α-Bi2Se3, molybdenum on the bismuth site (Mo_Bi); r2SCAN+rVV10; Bader charge of the Mo atom (defect charge +3) 1.42 e; Bader charge of the Mo atom (defect charge +2) 1.37 e; Bader charge of the Mo atom (defect charge +1) 1.32 e; Bader charge of the Mo atom (defect charge 0) 1.22 e